Simulation summary

bulk GaP (F-43m) in which 3.12% of the gallium sites are occupied by cadmium (impurity density 7.7×10²⁰ cm⁻³), periodic dopants in the neutral charge state, lattice vectors of the r2SCAN-relaxed undoped host, spin-orbit effects omitted; DFT-r2SCAN (remark: not checked against measurements); VBM shift upon doping, with host-core alignment: 0.126 eV; spectral weight retained by the valence band edge: 91 %; percentage contribution of cadmium to the valence band maximum (VBM): 3.5 %; doping-induced conduction band edge shift (aligned at the host cores): 0.061 eV; unfolded spectral weight of the conduction band minimum: 97 %; Cd contribution to the conduction band minimum: 0.9 %
the gas-phase protolysis Hf(N(CH3)2)3Cp + CH3OH → Hf(N(CH3)2)2(CH3O)Cp + HN(CH3)2; PBE0-D3(BJ)//ωB97X-D3(BJ) (remark: the same calculation in ωB97M-V missed its lab check on transition metals' reaction enthalpies); reaction enthalpy ΔH_r (298 K): -69.4 kJ mol⁻¹
monoclinic HfO2, substitutional Ti on the Hf site paired with Li in an interstitial position, charge -1, spin 1, about C1 symmetry, nucleus: O with 2 Hf at 2.00 to 2.02 Å and 1 Ti at 2.09 Å, 2.09 Å from the atom with the most spin; DD-PBE0 on HSE06 geometries; a_iso(¹⁷O): 1.45 MHz; uniaxial hyperfine constant b of the oxygen-17 nucleus (A∥ = a + 2b): -0.75 MHz; C_Q(¹⁷O): -0.66 MHz; Voronoi spin population of the atom: 0.022 electrons
Si on Hf's site near the interface of monoclinic HfO2(001) on amorphous SiO2, 5.8 Å from interface 1 on the m-HfO2 side, 7-fold O-coordinated site; TASK (remark: one site in one model; the same calculation in HSE06 missed its lab check); effective U for charge state -1: 0.25 eV
pristine RuO2(110) surface, reaction WF6 → WF5* + F* (dissociative adsorption), in-plane supercell area 1.18 nm²; r2SCAN+rVV10 (remark: not checked against measurements; r2SCAN+rVV10's magnetism here may be an artefact); adsorption energy before reaction (negative if bound): -1.49 eV; energy of reaction, from isolated reactants to product: -1.89 eV; reaction energy relative to the separated reactants, product at the best site found: -2.29 eV
wurtzite-type Zn0.67Mg0.33O(0001) capacitor with Al-terminated RhAl(001) electrodes at zero bias, 8 cation planes thick, ordered alloy with zigzag chains of the rarer cation, CsCl-type RhAl strained to fit the film, single domain, at the interface that the polarization points away from; r2SCAN+rVV10 (remark: not checked against measurements; the electrode is strained by up to 5.8%; an interface reacted); number of contacts per unit area between film Mg and electrode Al atoms: 6.1 per nm²; shortest contact distance between film Mg and electrode Al atoms: 3.01 angstrom; average Mg–Al contact length (Mg in the film, Al in the electrode): 3.06 angstrom
C (Fd-3m), Os on C's site, charge -1, spin 1/2, about C3v symmetry, nucleus: C with 4 C at 1.50 to 1.56 Å and 1 Os at 2.49 Å, 2.49 Å from the atom with the most spin, mean of 3 alike; PBEsol on HSE06 geometries; ¹³C Fermi contact term a: -6.71 MHz; ¹³C anisotropic hyperfine parameter b (A∥ = a + 2b): -0.85 MHz; Voronoi spin population of the atom: 0.015 electrons
alpha-Ga2O3, substitutional As on the O site, in the q = -1 charge state; r2SCAN + T-matrix (remark: not checked against measurements; the defect's scattering is probably a little low; a charged defect's resonance can depend on the cell's size); lowest resonant phonon-scattering frequency, sharp or broad, from the scattering phase shifts: 2.0 THz
rutile SnO2, substitutional Ta on the Sn site paired with substitutional Zn on the Sn site, charge 0, spin 1/2, about Cs symmetry, nucleus: O with 2 Sn at 2.14 to 2.17 Å and 1 Zn at 2.27 Å, with the most spin; DFT-HSE06; PAW-sphere p spin population of the atom: 0.726 electrons
bulk diffusion of Ta in Rh; RPBE (remark: the same calculation in r2SCAN missed its lab check); energy barrier for migration of the pair formed by Ta on a Rh site and a Rh vacancy: 1.86 eV
TiCl4 adsorbed on Al-terminated γ-TiAl(110) precovered with 6.6 C2H5 per nm², 1.37 nm² cell; RPBE//rev-vdW-DF2 (remark: the same calculation in rev-vdW-DF2 missed its lab check on clean surfaces; the surface itself rearranges; may include the slab's own magnetism; the program warned about an electronic state; an adsorbed state may be short-lived; may include a further rebuilding of the surface; it binds differently on the clean surface); adsorption energy penalty vs. the clean surface (positive = weaker binding): 1.45 eV
gas-phase dissociative electron attachment e⁻ + MoO2(NEtMe) → MoO(NEtMe)⁻ + O; CCSD(T)//ωB97X-D3(BJ) (remark: not checked against measurements; some of this molecule's thresholds have a large triples correction); thermochemical onset at 0 K: 5.92 eV
the aqueous cleavage of the Si-N bond of SiH(OH)2-NHSiH3 (a cluster model of silicon nitride) by HF with HCl, 3 further explicit waters, etchant at 1 mol/L, its parts already together, associative path; PBE0-D3(BJ)/SMD//B3LYP-D4 (remark: this method missed its lab check); Gibbs free energy of the reactant complex relative to the separated reactants at 25 °C: 2.3 kJ mol⁻¹; relative Gibbs energy of TS1 (Si-F bond forming and H transfer, 25 °C, separated reactants taken as zero): 26.7 kJ mol⁻¹; Gibbs free energy of the intermediate (adduct) relative to the separated reactants at 25 °C: -23.4 kJ mol⁻¹; free energy of the second transition state (Si–N bond breaking) relative to the isolated reactants at 25 °C: -16.8 kJ mol⁻¹; ΔG_PC relative to isolated reactants (T = 25 °C): -74.1 kJ mol⁻¹
gas-phase dissociative attachment (e + Sb(CF3)2 → CF3⁻ + Sb(CF3)); CCSD(T)//ωB97X-D3(BJ) (remark: not checked against measurements); thermochemical onset at 0 K: 0.35 eV
ligand-dissociation step Mo(cyclo[C(CHCH3)CHCHCHCHCH])* ⟶ Mo* + cyclo[C(CHCH3)CHCHCHCHCH]* at the Mo(110) surface; harmonic transition-state theory on RPBE//rev-vdW-DF2 (remark: an adsorbate's ring lies on the surface, and has nearly left its metal; close to its periodic image, so may depend on the cell's size); log₁₀ of the forward rate constant k_f (s⁻¹) at 200 °C: 8.0; log₁₀ of the forward rate constant k_f (s⁻¹) at 300 °C: 8.9; log₁₀ of the forward rate constant k_f (s⁻¹) at 400 °C: 9.6
gaseous BH, name: boron monohydride; binary-encounter-Bethe (BEB) theory on Hartree-Fock orbitals with an ωB97M-V threshold (remark: this method missed its lab check); peak electron-impact total ionization cross section (TICS): 2.88 Å²
zinc-blende GaP (F-43m), Au on Ga's site, charge +1, spin 3/2, about Td symmetry, nucleus: Ga with 4 P at 2.36 Å, 6.67 Å from the atom with the most spin, mean of 12 alike; r2SCAN on HSE06 geometries (remark: the ground state is unsure); Voronoi spin population of the atom: -0.001 electrons
alpha-Al2O3 (R-3c), F on O's site next to N on O's site, charge -1, spin 1/2, about C1 symmetry, nucleus: O with 4 Al at 1.82 to 2.01 Å, 3.46 Å from the atom with the most spin; DD-PBE0 on HSE06 geometries (remark: this charge is never the stable one); a_iso(¹⁷O): -20.7 MHz; uniaxial hyperfine constant b of the oxygen-17 nucleus (A∥ = a + 2b): -1.26 MHz; C_Q(¹⁷O): 1.99 MHz; Voronoi spin population of the atom: 0.022 electrons
solid In2(C10H22N2O2)(iPr)4 (C10H22N2O2 has SMILES CC(C)(C)N([O-])CCN([O-])C(C)(C)C), hypothetical molecular crystal built by substitution into the Ga analogue's structure, P21/c, 4 f.u. per primitive cell; PBE0-D4//rev-vdW-DF2 (remark: the same calculation in rev-vdW-DF2 missed its lab check on differences between like compounds; the real compound may be bridged, and far less volatile); sublimation energy at 0 K without ZPE: 118.7 kJ mol⁻¹; heat of sublimation at 298 K (approximated as static energy − 2RT): 113.8 kJ mol⁻¹; D4 dispersion correction to the static sublimation energy: 140.3 kJ mol⁻¹
gaseous SiH2(nBu), name: butyldihydridosilicon; binary-encounter-Bethe (BEB) theory on G0W0 levels//ωB97X-D3(BJ) (remark: not checked against measurements); total EI cross section (70 eV): 16.3 Å²; total EI cross section (100 eV): 15.5 Å²; total EI cross section (200 eV): 11.9 Å²; total EI cross section (500 eV): 6.80 Å²; total EI cross section (1000 eV): 4.07 Å²
NiSi (Pnma, No. 62), Cr interstitial migration, lattice parameters b < a < c; optB86b-vdW on r2SCAN geometries; m_Cr, lowest-energy state: 0.68 μB
wurtzite BeO (P63mc), Re on Be's site; DFT-r2SCAN (remark: the spin is unsure); unpaired electron count at charge -3: 2; unpaired electron count at charge -4: 1; unpaired electron count at charge -5: 0.0; Re local moment for q = +4 (PAW sphere): 0.78 μB; Re local moment for q = +3 (PAW sphere): 1.60 μB; Re local moment for q = +2 (PAW sphere): 0.83 μB
antiferrodistortive SrTiO3, substitutional Hg on the Ti site, net spin moment: 1 μB for charge +1, 0 μB for charge 0, metastable defect configuration for charge +1; DFT-r2SCAN (remark: one charge is never the lowest (negative U); depends on the cell's size; may include a distortion of the host itself; such values missed their lab check); structural relaxation energy of the q = +1 state from the atomic positions of the q = 0 state: 0.83 eV; mean number of phonons emitted (Huang–Rhys factor) on relaxing in charge state +1 from the charge 0 geometry: 44; effective phonon energy ħΩ in charge state +1, along the +1/0 configuration coordinate: 13 meV; structural relaxation energy of the q = 0 state from the atomic positions of the q = +1 state: 0.95 eV; mean number of phonons emitted (Huang–Rhys factor) on relaxing in charge state 0 from the charge +1 geometry: 45; effective phonon energy ħΩ in charge state 0, along the +1/0 configuration coordinate: 16 meV
a-SiOCN containing 11 at.% H (Si40O40N18C10H14 cell), reaction Si-O + CH3OH → Si-OCH3 + H-O of one molecule with one Si-O bond, attack on Si bonded to 2 O and 2 N, cleaving one typical 1.62 Å bond to O that bridges 2 Si at 130°; transition-state theory on r2SCAN+rVV10 (remark: not checked against measurements; the glass is a bond-switching model; no tunnelling or back reaction); decadic logarithm of the kinetic prefactor in s⁻¹ with the zero-point vibrational term at 900 °C: 12.9
a-In-Ga-O (cation ratio In:Ga = 2:1), O atom (bonded to 4 In; 3.66 Å from the defect) at interstitial H (charge -1; as a hydroxyl; nearest metals Ga at 2.5 Å, In at 2.7 Å, In at 2.8 Å, In at 3.0 Å and In at 3.1 Å); DFT-r2SCAN (remark: such values missed their lab check; a learned potential made the glass; it may ionize in a larger cell; metals trap two of the electrons, and in HSE06 such forms are almost never as stable as charge +1; includes a lasting rearrangement of the glass); C_Q(¹⁷O): 1.76 MHz; quadrupolar asymmetry: 0.10
oxygen interstitial close to the amorphous HfO2/amorphous In3GaZn2O8 interface, site in a-In3GaZn2O8 at 5.4 Å from interface no. 2, bound to 2 O in the +2 state and to 2 In plus 1 Zn in the -2 state; DFT-HSE06 (remark: one site in one model; the glass itself may hold the carrier; includes a wider rearrangement of the stack; the defect moves or rebonds away from this site; not converged with the cell's size; its depth differs with its charge; this method missed its lab check; includes rebonding); mass-weighted displacement ΔQ between charge states 0 and -2: 22.4 amu^½ Å
amorphous In-Ga-Zn oxide (In:Ga:Zn = 3:2:1), In atom (with a share of the trapped electrons; neighbours O at 2.15, 2.25, 2.27, 2.42 and 2.46 Å; nearest metal Ga at 2.98 Å; 1.86 Å from the defect) at an O vacancy (charge 0; the missing O was bonded to 2 In and 1 Ga; nearest metals In at 1.7 Å, In at 1.9 Å, Ga at 2.6 Å, Ga at 3.1 Å and Ga at 3.4 Å); HSE06 ΔSCF on r2SCAN geometries (remark: not checked against measurements; a learned potential made the glass); In 3d BE shift vs. mean In BE of the defect-free film: -0.47 eV
clean Ru(0001), band of the Ti-Cl stretch of Cl bonded to Ti (one mode per cell) at the reacting site before the step TiCl3* → TiCl2* + Cl* (earlier: TiCl4 dissociates at its bond to Cl), 1.0 nm² per periodic cell; r2SCAN+rVV10 (remark: not checked against measurements); IR band intensity per simulation cell (electric field along the surface normal): 31 km/mol
zinc blende Al0.75Sc0.25N with Si on 8.33% of the cation sites and C on 8.33% of the anion sites, stress-free, one quasi-random Al32Sc12Si4C4N44 cell; DFT-PBEsol (remark: not checked against measurements); ΔE vs. wurtzite (B4): 96.6 meV per formula unit
Si(110) slab with H atoms on the remaining surface sites, band of the symmetric Ge-H stretch of GeH3 bonded to Ge (one mode per cell) at the reacting site after the step Ge2H6(g) → Ge2H5* + H* (at two bonded surface atoms (bare Si and bare Si)), 1.3 nm² per periodic cell; r2SCAN+rVV10 (remark: the product may have lower forms); harmonic normal-mode frequency: 2128 cm^-1; Morse-corrected vibrational frequency: 2051 cm^-1; harmonic band position after H → D exchange: 1509 cm^-1
oxygen vacancy near the a-ZrO2/a-SiO2 interface, 5.7 Å deep in the a-ZrO2 layer measured from interface 2, bonded to 3 Zr; DFT-HSE06 (remark: one site in one model; this method missed its lab check); isotropic hyperfine coupling constant A_iso of the 91Zr nucleus with the most spin density, charge state -1: -64.4 MHz
diffusive transport of indium along the Rh(111)/TiN(111) coincidence interface (TiN terminated by Ti), 16:13 surface unit cells, twist angle 13.9°, in-plane strain in TiN of -0.4% and -0.4%; DFT-PBEsol (remark: the same calculation in r2SCAN missed its lab check; an idealized interface; metastable, as the host can rebuild around the defect); energy of substitutional In paired with an Rh-site vacancy, relative to the lowest-energy In state there: 1.28 eV